DFT results

| compound | space group | method | result |
|---|---|---|---|
| Ni2AgPb | I4/mmm | r2SCAN | volume per atom 15.2 Å^3/atom |
| cubic Ti3Ge (titanium germanide) | #223 | PBEsol+DMFT | largest paramagnetic-state d-shell local moment at long times 0.280 μ_B; largest equal-time local magnetic moment of any d shell 1.671 μ_B; quasiparticle mass renormalisation 1.292 |